First-principles data

Within r²SCAN, Au1 Ca1 Sr1 [I4mm] is found to have a shortest Ca–Au bond length of 3.12 angstrom and a shortest Sr–Au bond length of 3.29 angstrom.

F1 Mn6 O11 [C2] was studied in r2SCAN+U, where its C44 equals 77.0 GPa, its C55 equals 161 GPa, its C66 equals 77.9 GPa, its C15 equals -17.6 GPa, its C25 equals 56.2 GPa and its C35 equals -14.6 GPa.

Within r²SCAN, Ba2 Cu2 Ir1 O6 [R-3m] is found to have a slope of ln(magnetic moment) vs. ln(volume) of 0.70 and an inverse volume compressibility of 110 GPa.

Within r2SCAN+rVV10, C5H11GdO8 [P21/m] is found to have a 5d-projected electron count per Gd site in the occupied bands of 1.1, a band center ε_5d − E_VBM of occupied Gd states of -3.20 eV, a 4f-projected electron count per Gd site in the occupied bands of 7.1, a band center ε_4f − E_VBM of occupied Gd states of -1.93 eV, a 1s-projected electron count per H site in the occupied bands of 0.5 and a band center ε_1s − E_VBM of occupied H states of -4.59 eV.

CdNi2TeO6 [R3] was studied in r2SCAN+U, where its 5p-projected electron count per Te site in the occupied bands equals 1.3, its band center ε_5p − E_VBM of occupied Te states equals -5.68 eV, its 2p-projected electron count per O site in the occupied bands equals 5.1 and its band center ε_2p − E_VBM of occupied O states equals -2.99 eV.

Within r²SCAN, As1 Zn23 Zr6 [Fm-3m] is found to have an average net Bader charge per Zr atom of 1.44 e, an average net Bader charge per Zn atom of -0.30 e and an average net Bader charge per As atom of -1.76 e.

Bi2 La4 Sn1 Te1 [I-4m2] was studied in HSE06, where its theoretical bandgap energy equals 0.00 eV.

Within r²SCAN, Ca3Ag4 [R-3] is found to have a Re εr at 633 nm wavelength of -13 and an imaginary dielectric function ε2(633 nm) of 9.2.

C28H22Br4O4 [P-1] was studied in r2SCAN+rVV10, where its energy above the hull (EAH) equals 214 meV per atom, its cohesive energy Ec equals 5.03 eV atom⁻¹ and its calculated density equals 2.08 g/cm^3.

Within r²SCAN, Ge2 Ir1 Pd3 [Ibam] is found to have an interband ε2 at 0.5 eV of 19, an interband ε2 at 0.75 eV of 17, an interband ε2 at 1 eV of 13, an interband ε2 at 1.25 eV of 13, an interband ε2 at 1.5 eV of 15 and an interband ε2 at 2 eV of 28.

Eu1 Mg2 Si2 [I4/mmm] was studied in r²SCAN, where its absolute value of the nuclear quadrupole coupling constant of magnesium equals 2.68 MHz, its highest zero-field quadrupole resonance frequency of the Mg nuclei equals 0.803 MHz, its electric field gradient Vzz at Si equals 2.69 ×10²¹ V/m² and its electric field gradient asymmetry η at the silicon nucleus equals 0.00.

Within r2SCAN+rVV10, I5 Ir1 Te8 [P-1] is found to have a hole effective mass at 22 degrees from the crystallographic a direction of 0.90 mₑ, a hole mass mh at 11 degrees from [1−11] of 1.7 mₑ and a hole mass mh at 16 degrees from [011] of 5.9 mₑ.

Fe1 Se4 Ta2 [C2/m] was studied in r²SCAN, where its average spin moment per Fe atom including induced moments equals 3.76 μB.

Within r²SCAN, In4 Ir2 Y3 [P-6] is found to have a spectral reflectance R(λ) at 450 nm of 49 %, a spectral reflectance R(λ) at 550 nm of 50 %, a spectral reflectance R(λ) at 633 nm of 52 % and a spectral reflectance R(λ) at 650 nm of 51 %.

Rh4PdBe5 [P4/mmm] was studied in r²SCAN, where its DOS(EF) equals 0.41 per eV per atom.

Within r²SCAN, As1 Li1 O6 Te1 [P-31c] is found to have an absolute value of the nuclear quadrupole coupling constant of oxygen of 7.71 MHz and a highest zero-field quadrupole resonance frequency of the O nuclei of 2.10 MHz.